Calculated properties

PBEsol run on α-cristobalite SiO₂(101) with a single-silanol density of 4.9 nm⁻², band of the O-H stretch of OH bonded to Si (one mode per cell) at the reacting site after the step In-O-H* + HfCl4 → In-O-HfCl3* + HCl (earlier: InMe3 binds at O-H and loses Me as CH4, then H2O replaces the grafted group's Me with OH, releasing CH4 (twice)), computational cell 1.6 nm² in area (remark: such values missed their lab check in r2SCAN+rVV10; another conformer than in r2SCAN+rVV10; the product may have lower forms) finished: harmonic wavenumber = 3674 1/cm